Computed values

We ran SevenNet-0+D3(BJ) (machine-learned potential) on rhombohedral CAl$_4$Cl$_6$O in R3m, #160 and found that its formation enthalpy is -0.94 eV/atom. When hexagonal AgYZn$_4$ in P6/mmm, #191 is calculated with r²SCAN, the formation enthalpy is -0.27 eV/atom. When Sr2CaAl3 in P4/mmm is calculated with SevenNet-0 (machine-learned potential), the formation enthalpy is -0.06 eV/atom. When rhombohedral HgInPSe in R3m, #160 is calculated with RPA@r2SCAN, the formation enthalpy is -0.28 eV/atom. When orthorhombic ordered In$_{0.75}$Al$_{0.25}$Sb$_{0.25}$P$_{0.75}$ in Pmm2, #25 is calculated with HSE, the formation enthalpy is -0.34 eV/atom. When Ag2InAlS2Se2 in C2 is calculated with r²SCAN, the formation enthalpy is -0.70 eV/atom. We ran GGA-PBEsol on trigonal HfNbSi$_2$C$_4$ in P3m1, #156 and found that its formation enthalpy is 0.00 eV/atom. When trigonal sodium hexafluorostannate in P$\bar{3}$1m, #162 is calculated with SG4, the formation enthalpy is -2.63 eV/atom. We ran LDA on tetragonal CaCuTeF in P4/nmm, #129 and found that its formation enthalpy is -1.96 eV/atom. When cubic nickel(II) sulfide in Fm$\bar{3}$m, #225 is calculated with SCAN+rVV10, the formation enthalpy is -0.37 eV/atom. In experiments on NiS (α), the formation enthalpy is -82 kJ/mol. We ran MACE-MPA-0 (machine-learned potential) on monoclinic AgCuIn$_2$Se$_2$Te$_2$ in C2, #5 and found that its formation enthalpy is -0.37 eV/atom. We ran r2SCAN+SOC on rhombohedral Sc$_2$N in R$\bar{3}$m, #166 and found that its formation enthalpy is -1.44 eV/atom.